First-principles data

With scalar-relativistic MP2, we obtain for an isolated pair of neutral Co and Xe atoms (lowest electronic state found, relative to the separate atoms) (remark: not checked against measurements) an interaction energy at a separation of 0.9 Å of 257.7 eV, an interaction energy at a separation of 1 Å of 157.6 eV, an interaction energy at a separation of 1.1 Å of 98.95 eV, an interaction energy at a separation of 1.3 Å of 41.49 eV, an interaction energy at a separation of 1.4 Å of 26.40 eV and an interaction energy at a separation of 2.2 Å of 0.561 eV.
Calculations on an isolated neutral Cl–Ge atom pair (lowest state found, referenced to the free atoms) with scalar-relativistic ωB97M-V (remark: not checked against measurements) yield an interaction energy at a separation of 1.1 Å of 57.30 eV, an interaction energy at a separation of 1.2 Å of 36.42 eV, an interaction energy at a separation of 1.3 Å of 22.13 eV, an interaction energy at a separation of 1.4 Å of 12.51 eV, an interaction energy at a separation of 1.5 Å of 6.141 eV and an interaction energy at a separation of 1.6 Å of 1.990 eV.
Calculations on an isolated neutral Li–Mg atom pair (lowest state found, referenced to the free atoms) with scalar-relativistic LDA (remark: not checked against measurements) yield an interaction energy at a separation of 0.05 Å of 7509.6 eV, an interaction energy at a separation of 0.07 Å of 4826.4 eV, an interaction energy at a separation of 0.1 Å of 2906.9 eV, an interaction energy at a separation of 0.125 Å of 2054.9 eV, an interaction energy at a separation of 0.15 Å of 1515.1 eV and an interaction energy at a separation of 0.2 Å of 899.8 eV.
Calculations on an isolated neutral Sb–Xe atom pair (lowest state found, referenced to the free atoms) with scalar-relativistic ωB97M-V (remark: not checked against measurements) yield an interaction energy at a separation of 0.35 Å of 9900.0 eV, an interaction energy at a separation of 0.4 Å of 6949.2 eV, an interaction energy at a separation of 0.45 Å of 5008.6 eV, an interaction energy at a separation of 0.5 Å of 3702.8 eV, an interaction energy at a separation of 0.6 Å of 2080.2 eV and an interaction energy at a separation of 0.7 Å of 1240.1 eV.